1. V3Ag2SbS6 (P31m), substitutional P impurity at the S site (P_S) (3-fold site), site fraction 1/18: r2SCAN+SOC density of states within about 0.4 eV of the Fermi energy 0.569 states/eV per atom